The (11-20) surface of ReBe2 (space group P63/mmc) was studied in r2SCAN, where its surface energy γ equals 3.09 J m⁻². the Er-Mg-Rh compound Er2Mg2Rh (space group I4/mmm, no. 139) was studied in r2SCAN, where its volumetric mass density equals 6.98 g/cc, its E_hull (compound itself excluded from the hull) equals 19 meV per atom and its electronic density of states at the Fermi level N(EF) equals 0.63 per eV per atom. Within r²SCAN+rVV10, the (110) face of copper cadmium gallium sulfide CuCdGaS3 (space group C2221, no. 20) is found to have a surface energy γ of 0.66 J m⁻². Within r2SCAN, Sr2PtIn3 (space group Cm) is found to have a ΔEf of -0.71 eV per atom. Within r2SCAN, the Ti-Mn compound Ti3Mn (space group Immm, no. 71) is found to have a bulk modulus of 144 GPa. umangite (Cu3Se2) was studied in r2SCAN, where its ΔEf equals -0.19 eV per atom. In the lab, it shows a formation enthalpy of -96.8 kJ/mol (298.15 K, mean of direct synthesis calorimetry and electrochemical cell results). the calcium nickel fluoride CaNiF6 (space group R-3, no. 148) was studied in r²SCAN+U+rVV10, where its volumetric mass density equals 3.59 g/cc and its E_hull (compound itself excluded from the hull) equals -66 meV per atom. Within r²SCAN+rVV10, MgCd2ZnS4 (space group I-4) is found to have a κ_lat along the a axis at 300 K from the phonon Boltzmann equation in r2SCAN of 8.24 W m-1 K-1, a BTE-calculated b-direction phonon thermal conductivity κph at 300 K in r2SCAN of 8.24 W m-1 K-1, a c-axis κ_lat at 300 K from first-principles Boltzmann transport (r²SCAN) of 7.70 W m-1 K-1, a phonon mean free path at 50% cumulative lattice thermal conductivity at 300 K (BTE, r2SCAN) of 197.0 nm, an isotopically pure average lattice thermal conductivity at 300 K (r2SCAN, BTE) of 8.26 W m-1 K-1 and a r2SCAN BTE 4ph share of heat-carrying phonon scattering at T = 300 K of 17.0 %. Within r2SCAN, the Tc-Ir-Al compound TcIr3Al4 (space group Pmmm, no. 47) is found to have a volumetric mass density of 12.04 g/cc, an E_hull (compound itself excluded from the hull) of 15 meV per atom, an atomisation energy per atom of 6.15 eV per atom and an electronic density of states at the Fermi level N(EF) of 0.25 per eV per atom. Al9Si2O16(BO3) (space group Cm, no. 8) was studied in r2SCAN, where its net magnetization equals 0.00 μB/atom. Within Boltzmann equation in r²SCAN, with Cd's mass set to 200.6, ordered Mg0.5Cd0.25Zn0.25S (space group I-42m, no. 121) (temperature: 300, mass of: Cd, mass: 200.6) is found to have a κl,avg (300 K, BTE, r2SCAN, mass of one element modified) of 9.19 W m-1 K-1, a phonon thermal conductivity κph in the highest-κ direction at 300 K, from the Boltzmann equation with r2SCAN and a modified mass for one element of 9.91 W m-1 K-1, a lattice thermal conductivity along the least conductive direction at 300 K (BTE, r2SCAN, one element's atomic mass modified) of 7.76 W m-1 K-1, a ratio of κph along the most conductive direction to that along the least conductive at 300 K with one element assigned a different mass (Boltzmann transport, r²SCAN meta-GGA) of 1.28, a direction-averaged κL at 300 K without isotope scattering (r2SCAN phonon BTE, modified atomic mass for one element) of 9.46 W m-1 K-1 and an average phonon linewidth-to-frequency ratio at 300 K from the r2SCAN Boltzmann transport equation with the mass of one element modified of 1.20 %. ThHf2N4 (space group Cmcm) was studied in HSE06, where its calculated energy gap equals 0.44 eV. Within r²SCAN+rVV10, the magnesium gallium tin arsenide MgGa2SnAs4 (space group I-42m, no. 121) is found to have a lattice contribution to the thermal conductivity at 300 K, maximized over direction (Boltzmann equation, r2SCAN functional) of 16.33 W m-1 K-1. Within Ziman's formula (on r²SCAN's electron-phonon coupling, with PBEsol's spin-orbit correction), the Hf-Ni-Sn compound Hf6NiSn2 (space group P-62m, no. 189) is found to have a d ln ρe-ph/dT at T = 300 K (r2SCAN, SOC-corrected where applicable) of 0.346 % per K. Within r2SCAN, Rb2Zn3O4 (space group C2/c) is found to have a volume of 15.5 Å3/atom. Within r2SCAN, the (20-1) face of strontium magnesium gallium nitride SrMg2Ga2N4 (space group Cm, no. 8) (remark: may be polar) is found to have a surface energy γ of 1.49 J m⁻². Within r2SCAN, the (310) face of Zr-Ir compound Zr4Ir (space group I4/m, no. 87) is found to have a surface energy γ of 1.66 J m⁻². a (10-1)-oriented Zr6ON5 surface (space group C2/m, no. 12) was studied in r2SCAN, where its surface energy γ equals 1.53 J m⁻². Within r2SCAN, the thulium actinium oxide TmAcO3 (space group Pnma, no. 62) (remark: 4f levels left out) is found to have a calculated energy gap of 5.14 eV. a (01-12)-oriented Sb3SiSe6 surface (space group R3, no. 146) was studied in r²SCAN+rVV10 (remark: perhaps lowered by a distortion), where its surface energy γ equals 0.20 J m⁻². hexagonal WN (space group P-6m2, no. 187) was studied in r2SCAN, where its net magnetization equals 0.00 μB/atom. Within HSE06, the silver cadmium indium sulfide AgCdInS3 (space group Cm, no. 8) is found to have a hole Fermi surface complexity factor (HSE06) of 6.4, a smallest principal hole effective mass (HSE06) of 0.31 m0, a min[E_VB1(k) − E_VB2(k)] for the top two valence bands near the VBM (HSE06) of 0.34 eV, an assured valence-band Fermi surface complexity factor Nv*K* from HSE06 of 4.9 and an assured hole DOS mass mdh calculated with the HSE06 hybrid functional of 2.04 m0. Within r2SCAN, the manganese aluminum silicide Mn6AlSi (space group C2/m, no. 12) (remark: the magnetic order is undecided) is found to have a site magnetic moment (max.) of 3.32 μ_B, a magnetization of 0.00 T and a magnitude of the spin polarization at the Fermi level of 0.00 %. Within r2SCAN, ordered CaHg0.5Cd0.5Se2 (space group I-42m, no. 121) (temperature: 300) is found to have a lattice contribution to the thermal conductivity at 300 K, maximized over direction (Boltzmann equation, r2SCAN functional) of 1.24 W m-1 K-1, an isotopically pure average lattice thermal conductivity at 300 K (r2SCAN, BTE) of 1.06 W m-1 K-1, a r2SCAN BTE 4ph share of heat-carrying phonon scattering at T = 300 K of 25.0 %, a phonon mean free path at 50% cumulative lattice thermal conductivity at 300 K (BTE, r2SCAN) of 9.1 nm, a κ_lat along the a axis at 300 K from the phonon Boltzmann equation in r2SCAN of 1.24 W m-1 K-1 and a BTE-calculated b-direction phonon thermal conductivity κph at 300 K in r2SCAN of 1.24 W m-1 K-1.